At the r2SCAN level, rhombohedral LaCa3As3 (#161) shows a calculated density of 4.33 g/cc, a decomposition energy ΔE_d (compound minus competing phases) of 5 meV per atom and a cohesive energy E_c of 4.19 eV atom⁻¹.
At the PBE level, tetragonal Pt2PrO4 (#88) shows a calculated density of 10.64 g/cc, a decomposition energy ΔE_d (compound minus competing phases) of -18 meV per atom and a DOS at the Fermi level of 0.59 per eV per atom.
At the r2SCAN level, CsHgF3 (P4/mmm) shows a calculated density of 6.68 g/cc, a decomposition energy ΔE_d (compound minus competing phases) of 46 meV per atom and a cohesive energy E_c of 2.91 eV atom⁻¹.
According to r2SCAN, hexagonal SnHgSr (#186) has a calculated density of 7.69 g/cc, a cohesive energy E_c of 2.48 eV atom⁻¹ and a DOS at the Fermi level of 0.08 per eV per atom.
According to r2SCAN+rVV10, orthorhombic copper germanium selenide has a calculated density of 5.68 g/cc, a cohesive energy E_c of 3.69 eV atom⁻¹ and a DOS at the Fermi level of 0.114 per eV per atom. In the lab, it shows a density of 5.57 g/cm³.
At the r2SCAN+rVV10 level, monoclinic thallium carbonate (#12) shows a calculated density of 7.60 g/cc and a cohesive energy E_c of 4.74 eV atom⁻¹. Experiment gives it a density of 7.1 g/cm³.
According to r2SCAN, rhombohedral Ir4LaCa (#166) has a calculated density of 14.20 g/cc, a decomposition energy ΔE_d (compound minus competing phases) of 8 meV per atom, a cohesive energy E_c of 6.41 eV atom⁻¹ and a DOS at the Fermi level of 1.00 per eV per atom.
At the r2SCAN level, trigonal CaBa3Se4 (#156) shows a calculated density of 4.51 g/cc and a cohesive energy E_c of 4.57 eV atom⁻¹.
At the r2SCAN level, Na2La2O2I5 (C2/m) shows a calculated density of 4.83 g/cc, a decomposition energy ΔE_d (compound minus competing phases) of 33 meV per atom and a cohesive energy E_c of 4.18 eV atom⁻¹.
At the r2SCAN+U level, rhombohedral TiSiF6 (#148) shows a calculated density of 3.27 g/cc and a decomposition energy ΔE_d (compound minus competing phases) of 26 meV per atom.
At the r2SCAN level, monoclinic LuLiO2 (#12) shows a calculated density of 7.67 g/cc, a decomposition energy ΔE_d (compound minus competing phases) of 35 meV per atom and a cohesive energy E_c of 6.04 eV atom⁻¹.
According to r2SCAN, monoclinic Au7Rb2As4 (#5) has a calculated density of 8.55 g/cc, a decomposition energy ΔE_d (compound minus competing phases) of 22 meV per atom, a cohesive energy E_c of 3.08 eV atom⁻¹ and a DOS at the Fermi level of 0.06 per eV per atom.